Simulation summary

Tb2Ni6ZnAl8Si (Cmmm, no. 65)
functional: phonons alone in r2SCAN, at 300 K
electronic mean free path ℓ at T = 300 K calculated with r²SCAN: 13.7 nm

half-Heusler MgCuSb (F-43m)
functional: phonons alone in r2SCAN, at 300 K
electronic mean free path ℓ at T = 300 K calculated with r²SCAN: 27.4 nm

CaAg5 (F-43m)
functional: phonons alone in r2SCAN, at 300 K
electronic mean free path ℓ at T = 300 K calculated with r²SCAN: 11.2 nm

TiVB2 (Amm2)
functional: phonons alone in r2SCAN, at 300 K
electronic mean free path ℓ at T = 300 K calculated with r²SCAN: 7.8 nm

LaNiSn2 (Cmcm, no. 63)
functional: phonons alone in r2SCAN, at 300 K
electronic mean free path ℓ at T = 300 K calculated with r²SCAN: 7.4 nm

DyNiCuSi2 (I-4m2, no. 119)
functional: phonons alone in r2SCAN, at 300 K
electronic mean free path ℓ at T = 300 K calculated with r²SCAN: 11.1 nm

ZrBeC (P6_3/mmc, no. 194)
functional: phonons alone in r2SCAN, at 300 K
electronic mean free path ℓ at T = 300 K calculated with r²SCAN: 31.6 nm

Ti3Ag7C2 (P-3m1, no. 164)
functional: phonons alone in r2SCAN, at 300 K
electronic mean free path ℓ at T = 300 K calculated with r²SCAN: 20.8 nm

Ca2Cu9Au (Pmmm, no. 47)
functional: phonons alone in r2SCAN, at 300 K
electronic mean free path ℓ at T = 300 K calculated with r²SCAN: 16.6 nm

L12 ScGa3 (Pm-3m, no. 221)
functional: phonons alone in r2SCAN, at 300 K
electronic mean free path ℓ at T = 300 K calculated with r²SCAN: 8.2 nm

Sc7ZrO4 (R3m)
functional: phonons alone in r2SCAN, at 300 K
electronic mean free path ℓ at T = 300 K calculated with r²SCAN: 3.8 nm

ScCuAu (Cmcm)
functional: phonons alone in r2SCAN, at 300 K
electronic mean free path ℓ at T = 300 K calculated with r²SCAN: 10.1 nm

NbBeB (P63/mmc)
functional: phonons alone in r2SCAN, at 300 K
electronic mean free path ℓ at T = 300 K calculated with r²SCAN: 31.3 nm

CrB-type calcium monosilicide
functional: phonons alone in r2SCAN, at 300 K
electronic mean free path ℓ at T = 300 K calculated with r²SCAN: 9.4 nm